Simulation summary

[HSE06 hybrid DFT] VCa2AsO7 (space group Cm, monoclinic), uniaxial [100] strain of +1%: computed min. direct gap = 5.415 eV
[RS-DDH] Zn3Mg2O5 (space group Imm2, orthorhombic): computed min. direct gap = 4.105 eV [lab value: Zn0.6Mg0.4O (alloy, wurtzite, P63mc): optical gap = 4.35 eV (film, 298 K, approximate, excitonic absorption edge, barrier layers, optical transmittance)]
[HSE06 hybrid DFT] RbKCs2Se2 (space group P-4m2, tetragonal): computed min. direct gap = 2.646 eV
[CAM-B3LYP] Na2RbP (space group R-3m, rhombohedral): computed min. direct gap = 3.108 eV